Computed values

Compound, Case, Method, Remark, E_a from the adsorbed reactant [eV], E_TS relative to the gas-phase reactant [eV]
reaction AlH2(hfac)* → AlH(hfac)* + H* on Al/Cu-terminated η2-CuAl(001) (axes b < c < a), hfac: hexafluoroacetylacetonate, r2SCAN+rVV10//rev-vdW-DF2, the same calculation in rev-vdW-DF2 missed its lab check, 0.78, -2.90